Computed values

At the r²SCANh level, tetragonal CsO2 (I4/mmm) shows a spin moment at the O site of 0.31 μB.